SrPbYTaO₆ (R3, No. 146); r2SCAN; formation energy per atom: -3.0 eV/atom
LiCa₃ErO₅ (Cc, No. 9); r2SCAN; formation energy per atom: -3.2 eV/atom
Al₂Si₃₄C₃₅O (Pm, No. 6); r2SCAN; formation energy per atom: -0.3 eV/atom
Y2AgSe (Cmcm); r2SCAN; formation energy per atom: -1.2 eV/atom
La₂SnO (C2/c, No. 15); HSEsol; formation energy per atom: -1.9 eV/atom
europium(II) titanate (EuTiO₃) (Pm3̄m, No. 221); r2SCAN; formation energy per atom: -3.5 eV/atom
Cu16Cd8Si7PoTe32 (P-42m); HSEsol; formation energy per atom: -0.3 eV/atom
PdTe₃ (R3̄m, No. 166); r2SCAN; formation energy per atom: -0.1 eV/atom
Li₅NiCu₂Sn₃ (I4̄m2, No. 119); r2SCAN; formation energy per atom: -0.3 eV/atom
Mg₁₁ZnSe₁₂ (P3m1, No. 156); r2SCAN+rVV10; formation energy per atom: -1.4 eV/atom
Y2ScSi2 (Pnma); r2SCAN; formation energy per atom: -0.7 eV/atom
MnGaAl2 (I4/mmm); r2SCAN; formation energy per atom: -0.2 eV/atom